DFT results

Calculations on a (20-1) slab of Ni2PtS6 (space group No. 12) (outermost layer 3 S, subsurface Ni2Pt, from the bulk band edges) with HSE06 yield an IP of 5.9 eV.
Calculations on a (0001) slab of GaVO3 (space group No. 194) (outermost layer half a layer of GaO, subsurface O) with r2SCAN+U yield a γ_surf of 1.4 J/m2.
Calculations on a vacant tellurium site (Va_Te) in Mg2TeSe (space group No. 122) with r2SCAN+rVV10 with HSE06 band edges (remark: further charges may be stable) yield a photoluminescence linewidth at 300 K for recombination of a valence-band hole with the defect in charge state 0 of 0.56 eV.
Calculations on carbon-site niobium (Nb_C) in 4H-silicon carbide (space group No. 186) (2a position with (x, y, z) = (0, 0, 0.19)) with r2SCAN with HSE06 band edges yield a number of unpaired electrons in the +2 charge state of 1, a number of unpaired electrons in the +1 charge state of 0.00, a number of unpaired electrons in the 0 charge state of 1 and a number of unpaired electrons in the -1 charge state of 0.00.
Calculations on the (111) surface of Cu (space group Fm-3m) (ending in Cu over Cu) with r2SCAN yield a γ_surf of 1.6 J/m2. When Cu (Fm-3m) is measured, the mean surface energy is 1.7 J/m² (solid-vapor).
With r2SCAN+rVV10 with HSE06 band edges, we obtain for a vacant cadmium site (Va_Cd) in Mg2Cd2TeSe3 (space group No. 5) a number of unpaired electrons in the +2 charge state of 0.00, a number of unpaired electrons in the -1 charge state of 1 and a number of unpaired electrons in the -2 charge state of 0.00.
With r2SCAN+rVV10, we obtain for a (10-12) slab of YAgTe2 (space group No. 156) (outermost layer AgTe, subsurface Y, from the bulk band edges) an IP of 5.2 eV.
Calculations on a (100) slab of magnesium orthotitanate (Mg2TiO4) (space group No. 91) (outermost layer Mg3TiO4, subsurface 2 O and 2 Mg, from the bulk band edges) with r2SCAN yield an IP of 7.2 eV.